Calculated properties

formula  space group  system  method  remark  electron affinity (EA) [eV]
monoclinic W₂Ta₂S₇Se  Cm  two-dimensional (2D) nanosheet, 1 layer  rVV10  doubtful  5.75
Sb₃AsS₆  -  two-dimensional (2D) nanosheet  HSE06 hybrid DFT  doubtful  4.26
GaBNP  P3m1  (11-20) surface, 7.9 Å film  r2SCAN meta-GGA  -  3.81
monoclinic Ga₂SSe₂  Cm  (010) face, 9.4 Å film  DFT (PBEsol)  -  4.03